[r²SCAN] Th₃Hg₂C in Cmmm: E_form = -0.39 eV per atom
[r²SCAN+U] Li2MnTi3O8 in P31c: E_form = -2.93 eV per atom